{"compound": "monoclinic hafnium dioxide", "space_group": "No. 14", "system": "Si in an interstitial position (Siᵢ)", "method": "hybrid DFT (HSE06)", "remark": "a lower state may be missing; this method missed its lab check", "lowest stable charge [e]": -2}
{"compound": "amorphous In-Ga-Zn oxide (In:Ga:Zn = 2:3:1)", "system": "In atom (bonded to 5 O; 3.43 Å from the defect) at interstitial H (charge -1; as a hydroxyl; nearest metals Ga at 2.5 Å, In at 2.7 Å, In at 2.8 Å, In at 3.0 Å and Ga at 3.0 Å)", "method": "LAK on r2SCAN geometries", "remark": "such values missed their lab check, which had only other elements; a learned potential made the glass; it may ionize in a larger cell; metals trap two of the electrons, and in HSE06 such forms are almost never as stable as charge +1", "quadrupole coupling C_Q of ¹¹⁵In [MHz]": -208}
{"compound": "HZO", "space_group": "No. 7", "system": "C substituting for O neighboring Mg substituting for Hf (C_O–Mg_Hf), orthorhombic (polar), (001) planes occupied alternately by Hf and Zr, defect charge -1, O site with CN = 3, C1 local symmetry", "method": "PBEsol at r2SCAN's lattice", "bond length C-O (at the defect) [Å]": 1.387}
{"compound": "TS2 (Al(OH)₂(H₂O)-NH₂ + HF, Al–N cleavage, AlN cluster model, aq.)", "system": "3 further explicit waters, etchant at 1 mol/L, a path on which the metal first binds the new group; at this point: Al-N breaks", "method": "ωB97M-V/SMD//B3LYP-D4", "Al-N Wiberg bond order (bond to the leaving group)": 0.09, "intrinsic atomic orbital charge on the central Al [e]": 1.57, "intrinsic atomic orbital charge on the leaving N [e]": -0.84}
{"compound": "monoclinic zirconium oxide", "space_group": "No. 14", "system": "Zn substituting for Zr (Zn_Zr), charge -1, spin 1/2, about C1 symmetry, nucleus: O with 3 Zr at 2.07 to 2.18 Å, 2.39 Å from the atom with the most spin", "method": "r2SCAN on HSE06 geometries", "remark": "this charge is never the stable one; in a test radical the isotropic part was over 25% off the all-electron value", "isotropic ¹⁷O hyperfine coupling a [MHz]": -38.5, "axial ¹⁷O hyperfine coupling b (A∥ = a + 2b) [MHz]": -30.5}
{"compound": "substitutional Sn on the Al site at the Σ3 (112)[11̄0] symmetric tilt grain boundary of CsCl-type RhAl", "system": "solute coverage of one atom per 0.87 nm²", "method": "DFT (PBEsol)", "remark": "not checked against measurements", "Rice-Wang change in the work of separation per solute atom (negative if embrittling) (solute at its most stable site on either fracture surface) [eV]": -1.39}
{"compound": "a-GaZnO (Ga:Zn = 1:5)", "system": "Zn atom (bonded to 4 O; 2.88 Å from the defect) at interstitial H (charge -1; as a hydroxyl; nearest metals Zn at 2.5 Å, Zn at 2.5 Å, Zn at 2.6 Å, Zn at 2.6 Å and Zn at 2.9 Å)", "method": "DFT (r2SCAN)", "remark": "such values missed their lab check; a learned potential made the glass; it may ionize in a larger cell; metals trap two of the electrons, and in HSE06 such forms are almost never as stable as charge +1; includes a lasting rearrangement of the glass", "quadrupole coupling C_Q of ⁶⁷Zn [MHz]": -7.6, "field-gradient asymmetry η": 0.79}
{"compound": "hydroxylated β-Ga2O3(010), with 5.8 terminal OH and 5.8 bridging OH per nm²", "system": "Zr atom (in C9H17N2Zr; bonded to 2 N and 5 C, and to 3 O of the surface) of the adsorbed product of the step O-H* + ZrCp(NMe2)3 → O-Zr(C5H5)(NMe2)2* + HNMe2, coverage 0.73 per nm²", "method": "HSE06 ΔSCF on r2SCAN+rVV10 geometries", "remark": "its lab check passed, but had no case like this; its calibration, in a metal, may not carry over; the product may have lower forms; less sure for a transition metal in a compound", "core-level Zr 3d5/2 binding energy (from the vacuum level of the adsorbate-free surface, calibrated to one measured line) [eV]": 186.17}